{"formula": "clean α-MoO3(010)", "case": "etch step ClF3(g) → ClF2 (on 1 O) + F (on 1 Mo) (ClF3 breaking its Cl-F bond), surface area of 1.29 nm² per cell", "xc": "r²SCAN+rVV10", "remark": "the slab may be too thin", "F-Cl separation at the saddle point (bond broken in the reaction) [Å]": 2.04, "minimum possible magnitude of the TS imaginary frequency [cm^-1]": 22}
{"formula": "Si(111):F with one F per top Si", "case": "etch step ClF(g) → Cl (on the site's own Si) + F (on the site's own Si), with the surface's Si-Si (the named bond) and Si-F parted (the first reaction of ClF near the Si-Si back bond of (*Si)3SiF), surface area of 1.15 nm² per cell", "xc": "r²SCAN+rVV10", "F-Cl separation at the saddle point (bond broken in the reaction) [Å]": 1.88, "minimum possible magnitude of the TS imaginary frequency [cm^-1]": 427}